[r2SCAN+rVV10] Pm-3m NiAl(110) on Fm-3m GdSb(100): interface separation energy = 1.62 J m-2, minimum atom–atom distance between film and substrate = 2.63 angstrom, contact potential = 0.81 eV